Compound, Space group, System, Method, Remark, Result
PtPd5, "P4/mmm, No. 123", -, r²SCAN, -, volume 15.0 Å³ per atom
Pb3SSe2, "C2/m, No. 12", -, HISS+SOC, -, theoretical smallest direct gap 0.383 eV
Al5Ti3, "Cmmm, No. 65", -, GGA-PBEsol, -, formation energy -0.40 eV per atom
CsSnTlCl6, P312, -, PET-MAD-S 1.6+D3(BJ) (machine-learned potential), -, lowest optical phonon at the zone centre (negative if imaginary) -38.87 cm⁻¹
ordered In0.2Ga0.8N, "R3m, No. 160", -, GGA-PBEsol, -, mean electron effective mass 0.11 electron masses
ZnCu2SiS2Se2, "Fmm2, No. 42", -3% biaxial strain in the (001) plane, r²SCAN, without LO-TO splitting, highest zone-center phonon frequency 479 cm⁻¹
ZrCr5Ga2, P-4m2, -, GGA-PBEsol, -, elastic constant C33 339.1 GPa; elastic constant C44 74.78 GPa; Poisson's ratio (Hill average) 0.281; longitudinal speed of sound in a polycrystal 6.249 km/s; transverse speed of sound in a polycrystal 3.450 km/s; elastic Debye temperature 486.1 K
AlGa2BP4, "P3m1, No. 156", "+3% biaxial strain in the (10-10) plane, other dimensions held", PET-MAD-S 1.6 (machine-learned potential), -, lowest optical phonon at the zone centre (negative if imaginary) 79.20 cm⁻¹
AlGaInAs3, "Pmm2, No. 25", -, HISS, -, theoretical smallest direct gap 1.678 eV
Na2ThSnS4, P2/m, -, r²SCAN, -, mean electron effective mass 1.00 electron masses
Cd2Mg3S2Te3, R3m, -, r²SCAN, -, volume 30.0 Å³ per atom
SrLaAgCu, F-43m, -, LDA, -, formation energy -0.10 eV per atom